Calculated properties

compound & case & functional & remark & net Rh growth per cycle (100 °C) [atoms/nm²] & net Rh growth per cycle (200 °C) [atoms/nm²] & net Rh growth per cycle (300 °C) [atoms/nm²] \\
\hline
rhodium thermal ALD on the Rh(100) surface by alternating Rh(CH$_{2}$CHCH$_{2}$)$_{3}$ and N$_{2}$H$_{4}$ pulses & doses: 10 Pa for 2 s then 100 Pa for 10 s, with 5 s purges & a mean-field microkinetic model on r²SCAN+rVV10//rev-vdW-DF2 (worse than guessing on published processes) & this model missed its lab check; the precursor already loosens a ligand as it lands; the model has no sink for the precursor's carbon, so any that stays limits growth; saturation is unsure, as dense layers rebuild the surface; no growth of Rh, with solid C favoured; that may be false, as this functional puts deposition too far uphill & 0.00 & 0.015 & 0.11 \\